Simulation summary

Compound; System; Theory; Remark; Result
alpha-quartz SiO2; complex of substitutional B on the Si site and Cu at an interstitial site, charge +1, spin 1/2, about C1 symmetry, nucleus: Cu with 3 O at 1.84 to 2.00 Å and 1 B at 2.53 Å, part of the defect and with the most spin; PBEsol on HSE06 geometries; "transition-metal guests' couplings missed their lab check; the orbital term is left out, and may be large"; ⁶³Cu anisotropic hyperfine constant b (A∥ = a + 2b) -208 MHz
Co3 cluster adsorbed on clean InP(110); best structure found, including reacted configurations; DFT-PBEsol; "the same calculation in r2SCAN+rVV10 missed its lab check; an atom lies within the surface; it reacts with the surface, and a lower structure may well be missing"; "average adatom–adatom binding energy per atom of the cluster, isolated-adatom reference (positive = attractive) 1.20 eV; per-atom energy with the bulk metal as zero 0.69 eV; average binding energy per atom of the supported cluster, free-atom reference (positive = bound) 5.13 eV"
reaction TiCpCl3* + Al* → TiCpCl2* + AlCl* on Al-terminated γ-TiAl(110); -; optB88-vdW//rev-vdW-DF2; this method puts whole depositions too far uphill; reaction energy at infinite separation of the adsorbed species -1.58 eV
SiBCN (amorphous, 8 at% H, model formula Si28B24N54C8H10); reaction Si-N + H2 → Si-H + H-N of one molecule with one Si-N bond, at one 1.77 Å bond picked as typical, with the attacked Si bonded to 4 N, and the leaving N to 1 B and 2 Si at angles of 110° and 130° to the bond, with the molecule beside it, before it reacts; r2SCAN+rVV10; the glass is a bond-switching model; "Bader atomic charge Q of the attacked silicon centre 3.07 e; Bader charge of the leaving nitrogen -2.30 e; net Bader charge on the reacting molecule's attacking H 0.02 e; net atomic charge of the transferred H from Bader analysis -0.03 e"